Simulation summary

diamond(100)-(2×1), with one H on each dimer atom, etch step (*C)2(*CH)CH + HF(g) → (*C)(*CH)CHF + *CH (HF breaking the C-C back bond), 1.01 nm² cell | r²SCAN+rVV10 | length of the new C-F bond in the product: 1.41 Å | length of the new C-H bond in the product: 1.05 Å